At the ωB97X-D3(BJ) level, the gas-phase silylation Co(tmeda)Cl2 + SiH4 → Co(tmeda)(SiH3)Cl + HCl (tmeda: tetramethylethylenediamine) shows a Co-Si distance (new bond in the first product) of 2.40 Å, a Co-Si Mayer bond order (new bond in the first product) of 0.90, a Hirshfeld charge on the Co in the first product of 0.17 e, a H-Cl distance (new bond in the second product) of 1.28 Å and a H-Cl Mayer bond order (new bond in the second product) of 0.99.
At the ωB97X-D3(BJ) level, gaseous Co(SiCl3)(CO)⁺ (doublet, rearranged, cation of: carbonyl(trichlorosilyl)cobalt) shows a Co-Si distance of 2.187 Å and a Co-C distance of 1.836 Å.